DFT results

| Formula | System | Theory | Remark | Initial-state contribution to the O 1s binding energy shift from the average over O atoms in the defect-free film [eV] | Initial-state chemical shift of the O 1s XPS binding energy from the same atom's defect-free value [eV] |
|---|---|---|---|---|---|
| InGaZnO₄ (amorphous, low density, 5.24 g/cm³) | O atom (bonded to 3 Ga; 3.87 Å from the defect) at an O vacancy (charge 0; the missing O was bonded to 1 Ga and 3 Zn; nearest metals Ga at 1.6 Å, Zn at 1.7 Å, Zn at 2.5 Å, Zn at 2.6 Å and Zn at 3.7 Å) | r²SCAN | not checked against measurements; a learned potential made the glass; with the core hole its sign may differ | 0.41 | 0.07 |